Calculated properties

Boltzmann equation in r2SCAN+D4 gives Tm₂CdO₂Cl₄ (space group No. 164) (temperature: 300) a ratio of the largest to the smallest principal lattice thermal conductivity at 300 K in r2SCAN with van der Waals interactions of 25.3, a mean relative phonon linewidth at 300 K (dispersion-corrected r2SCAN) of 2.2 % and a relative coherence contribution to the lattice thermal conductivity at 300 K (BTE, r2SCAN) of 2.00 %.